Calculated properties

a parallel bilayer of H-WTe2 on PtS2 in AbC AbA stacking, sites lettered from the bottom, anions in capitals, strained to a common lattice by HSE06 on r2SCAN+rVV10 geometries (remark: not checked against measurements) => calculated Eg 0.86 eV
amorphous oxide of In and Ga in the atomic ratio 1:5, In atom (with a share of the trapped electrons; neighbours O at 2.14, 2.17, 2.21 and 2.22 Å; nearest metal Ga at 2.75 Å; 3.59 Å from the defect) at an O vacancy holding one H (charge -1; as H on metal; the missing O was bonded to 1 In and 2 Ga; nearest metals In at 1.9 Å, Ga at 2.0 Å, Ga at 2.8 Å, Ga at 3.5 Å and Ga at 3.6 Å) by r²SCAN (remark: a learned potential made the glass; it may ionize in a larger cell; metals trap two of the electrons, and in HSE06 such forms are almost never as stable as charge +1) => ns(defect) − ns(no defect) within the same atom's sphere 0.17
3C-GaP, nearest-neighbor N(P)–V(Ga) pair, charge -2, spin 1/2, about C1 symmetry, nucleus: N with 3 Ga at 1.91 Å, part of the defect, 4.11 Å from the atom with the most spin by PBEsol on HSE06 geometries => ¹⁴N isotropic hyperfine coupling constant -0.02 MHz, ¹⁴N dipolar HFCC A_dip (A∥ = A_iso + 2A_dip) 0.19 MHz, ¹⁴N quadrupole coupling constant e²qQ/h -3.26 MHz, integrated spin magnetization in the atom's Voronoi volume 0.004 electrons
Ni3Si in Pm-3m, cubic, Sn diffusing by the vacancy mechanism, starting from Sn on Ni's site and a vacancy of Ni, whose lowest pair has Sn moved to Si's site by RPBE on r2SCAN geometries (remark: the same calculation in r2SCAN missed its lab check; an upper bound) => activation energy of diffusion at a fixed vacancy concentration 0.53 eV
short-circuited TaN(111)/wz-Al0.67Sc0.33N(0001)/TaN(111) heterostructure with each electrode terminated by its Ta plane, 8 cation planes thick, ordered alloy with zigzag chains of the rarer cation, rock-salt TaN strained to fit the film, abrupt single-domain model, polarized from bottom to top, with one N moved from the film's outermost layer into the electrode at the top interface, one per 55 Å², neutral cell by r2SCAN+rVV10 (remark: not checked against measurements; the electrode is strained by up to 5.4%; an electrode reconstructed; the defect may be spread over several sites) => distance between the vacant site and its nearest Ta neighbour in the relaxed structure 2.93 Å, distance between the vacant site and its nearest Sc neighbour in the relaxed structure 2.09 Å, distance between the vacant site and its nearest N neighbour in the relaxed structure 2.85 Å, distance between the vacant site and its nearest Al neighbour in the relaxed structure 1.68 Å, relaxed distance from the displaced N to its nearest Ta neighbor 2.00 Å, distance from the moved N to the nearest N (after relaxation) 2.57 Å
Si2Cl6/GaAs(110), clean surface, coverage 0.74 per nm², intact by r2SCAN+rVV10 in VASP (remark: this method missed its lab check; at best metastable, as a reacted form is lower in r2SCAN+rVV10) => binding energy to the surface (negative if bound) -0.63 eV
near-interface arsenic dangling bond (backed by two gallium atoms and one aluminum atom) in a stack of Al2O3 on arsenic-terminated GaAs(001), 1.0 Å into the GaAs from interface 2, the lower As-terminated (001) face of GaAs against Al2O3, total charge -1, reaction: As-H + H in a bond of the channel → bare As + H2 by r2SCAN + harmonic transition-state theory (remark: one path at one site in one model; a route with other bond changes is lower; the bonds that change differ from those named; only H's modes are counted; no tunnelling; not checked against measurements) => deuterium kinetic isotope effect (kH/kD) on the forward rate constant at 125 °C 2.5, deuterium kinetic isotope effect (kH/kD) on the forward rate constant at 400 °C 1.9, factor by which the reverse reaction is faster with hydrogen than with deuterium at 125 °C 3.7, factor by which the reverse reaction is faster with hydrogen than with deuterium at 400 °C 2.6
amorphous indium gallium zinc oxide with an atomic ratio of In:Ga:Zn = 4:1:1, O atom (bonded to 3 In and 1 Zn; 3.55 Å from the defect) at an O vacancy (charge +2; the missing O was bonded to 2 In and 1 Ga; nearest metals In at 2.0 Å, Ga at 2.1 Å, In at 2.7 Å, Zn at 3.1 Å and Ga at 3.1 Å) by r²SCAN (remark: such values missed their lab check; a learned potential made the glass) => oxygen-17 quadrupolar coupling C_Q -2.99 MHz, asymmetry parameter η of the electric field gradient tensor 0.68
amorphous-phase HfSiO4, reaction Si-O + H2S → Si-SH + H-O of one molecule with one Si-O bond, at one 1.63 Å bond picked for a low transition state, with the attacked Si bonded to 4 O, and the leaving O to 1 Si and 1 Hf at an angle of 121° to the bond by r2SCAN on r2SCAN+rVV10 geometries (remark: not checked against measurements; a learned potential made the glass; other bonds change too; the search is unsure in glasses with a metal) => relative energy ΔE of the reactant complex (free gas + empty glass = 0) -0.23 eV
O vacancy with added 2 F near the interface of SiO2 on the polar faces of 4H-SiC, 2.6 Å into the amorphous SiO2 from interface 1, the Si face, (0001), of 4H-SiC against SiO2 by HSE (remark: one site in one model) => integrated spin density in charge state 0 0.00 μB
θ-Al2O3, nearest-neighbor N(O)–N(O) pair, in its lowest form at each charge by r²SCAN (remark: not checked against measurements) => minimum principal component of the elastic dipole tensor for q = 0 (positive = expansive) -9.1 eV, intermediate eigenvalue of the elastic dipole tensor in charge state 0 (positive for lattice expansion) 8.2 eV, largest principal value of the elastic dipole tensor in charge state 0 (positive for lattice expansion) 10.9 eV
NiCl2* + Al* → AlCl* + NiCl* on Al-terminated Ni2Al3(10-11) by rev-vdW-DF2 (remark: the saddle is only one stage's, and another may be higher; DFT didn't follow the whole path) => breaking Ni-Cl bond distance at the TS 2.16 Å, Cl···Al distance in the TS geometry (bond making) 3.46 Å, abs(ν_imag) at the TS, rigid slab 41 cm^-1, net QTAIM charge on the adsorbate in the transition state -2.68 e, zero-point energy correction to the forward activation energy -0.01 eV
NW2 in I4_1/amd, tetragonal, freestanding nanowire (growth direction [100], diameter 0.8 nm), 18 atoms per repeat, as W12N6 by r²SCAN (remark: this method missed its lab check on elements' work functions; partly reconstructed from the ideal cut) => Φ 4.13 eV
wurtzite AlN in P63mc, Mg on Al's site next to Ti on Al's site, charge 0, atom: Mg with 4 N at 2.01 to 2.07 Å, part of the defect by HSE06 ΔSCF on r2SCAN geometries (remark: such values missed their lab check, which had only other elements; the frozen core may make Mg's shifts 10 to 20% too large) => Mg 2p core-level binding energy shift relative to substitutional Mg on the Al site in charge state -1 0.66 eV
Ge(100)-(2×1), with one H on each dimer atom, etch step (*Ge)2(*GeH)GeCl + HCl(g) → (*Ge)2GeCl2 + *GeH2 (HCl breaking the Ge-Ge dimer bond), 1.28 nm² cell by transition-state theory on HSE06-D3(BJ)//r2SCAN+rVV10 (remark: r2SCAN+rVV10 missed its lab check on barriers) => log base 10 of the number of barrier crossings per second per open site from the gas at 25 °C and 1 Torr -19.0, log base 10 of the number of barrier crossings per second per open site from the gas at 250 °C and 1 Torr -9.5, log base 10 of the number of barrier crossings per second per open site from the gas at 600 °C and 1 Torr -4.3, log10 k (k in s⁻¹, reaction from the adsorbed state, 25 °C) -14.0, log10 k (k in s⁻¹, reaction from the adsorbed state, 250 °C) -2.7, log10 k (k in s⁻¹, reaction from the adsorbed state, 600 °C) 3.3
bare θ-TaN(0001), ending in Ta, surface Ta atom (bonded to H and 3 N, and to C of the adsorbate; level with the adsorbate-free surface's top heavy atom) beside reacted HCOOH (split into CH2O (on Ta) and O (on Ta)), coverage 1.12 per nm² by RPBE ΔSCF on r2SCAN+rVV10 geometries (remark: its lab check passed, but had no case like this; the surface is metastable, as it has a lower form; its calibration, in a metal, may not carry over; other products may be lower) => Ta 4f7/2 core-level binding energy relative to EF (calibrated against one experimental peak) 22.74 eV
amorphous In-Ga-Zn oxide (In:Ga:Zn = 5:1:3), H atom (neighbours In at 1.85 Å (which has 4 O); nearest O at 2.59 and 2.70 Å) at an O vacancy with one H 2.3 Å away (charge 0; as H on metal; the missing O was bonded to 3 In and 1 Zn; the metals nearest to the vacant site are In at 1.9 Å, In at 2.0 Å, In at 2.7 Å, Zn at 2.7 Å and In at 3.4 Å) by HSE06 on r2SCAN geometries (remark: not checked against measurements; a learned potential made the glass; the structure isn't a minimum in HSE06; this form is never the stable one in HSE06) => ¹H isotropic hyperfine coupling constant 77 MHz, ¹H A-tensor principal value (smallest by absolute value) 75.0 MHz, ¹H HFCC (intermediate-magnitude principal component) 76.2 MHz, largest-magnitude principal value of the ¹H hyperfine tensor 79.9 MHz
Si–H bond cleavage in Si(OH)3-H via acid hydrolysis with H3O⁺ in water, 3 further explicit waters, etchant at 1 mol/L, associative path by r2SCAN-D4/SMD//B3LYP-D4 (remark: this method missed its lab check; in ωB97M-V/SMD it lies below a neighboring minimum, so is no barrier from that side; probably too high, as the hydronium must stay beside the bond) => ΔG_TS1 referenced to the separate reactants (Si–O bond making and H transfer, T = 25 °C) 55.7 kJ mol⁻¹
polar o-ZrO2 with 3.12% of the cations replaced by Zn and 1.56% of the O sites left vacant as compensation, (111) film at -2% biaxial strain, one quasi-random Zr31ZnO63 cell, uniform polarization reversal with the polar and spacer layers swapping roles by r2SCAN+rVV10 => VTS per cation 33.55 Å3, calculated Eg (at the transition state) 4.05 eV
HCOOH adsorbed on Ru(10-15) precovered with 1.2 chd per nm², 1.69 nm² cell, chd: 1,3-cyclohexadiene by optB88-vdW//rev-vdW-DF2 (remark: the same calculation in rev-vdW-DF2 missed its lab check on clean surfaces; an adsorbed state may be short-lived; the clean surface's cell may differ in width) => ΔΔE_ads vs. clean surface (positive = weaker binding) 0.14 eV
gaseous GaF3(OMe2), name: (dimethyl ether)trifluorogallium by G0W0@ωB97X-D3(BJ)//ωB97X-D3(BJ) (remark: not checked against measurements) => ionisation energy of occupied level 14, counted from the highest, degenerate levels grouped 35.1 eV, ionisation energy of occupied level 15, counted from the highest, degenerate levels grouped 35.3 eV
hexagonal InN (P63mc) in which Sn substitutes for 1.39% of the In (dopant concentration 4.5×10²⁰ cm⁻³), periodic array of neutral dopants, at the undoped r2SCAN lattice, no spin-orbit coupling by LAK on r2SCAN geometries (remark: the same calculation in HSE06 missed its lab check) => free-carrier optical mass for light polarised along c (rigid-band host, equal electron concentration) 0.307 m_e, rigid-band optical mass m*_opt perpendicular to c of the undoped crystal at matched electron density 0.334 m_e
Zr(CH3O)(MeCp)2(CH2) adsorbed on Al-terminated D023-ZrAl3(110) by r2SCAN+rVV10//rev-vdW-DF2 (remark: the same calculation in rev-vdW-DF2 missed its lab check) => formation energy taking Zr(s), CH4(g), H2O(g) and H2(g) as the reference states 10.83 eV
Be on W's site in amorphous W39Si23N38, mean over sites by r²SCAN (remark: not checked against measurements; a learned potential made the glass; sites were chosen for an easy hop of the host's atom) => activation barrier for a jump into an adjacent vacant W site 0.54 eV